Simulation summary

intermetallic Ir2Rh [P-3m1, No. 164], (0001) facet, 13.2 Å thick layer / vdW-DF / vacuum work function: 5.12 eV
intermetallic Ca2Rh [I4/mcm, No. 140], (101) facet, 9.2 Å thick layer / HSE06 / vacuum work function: 2.82 eV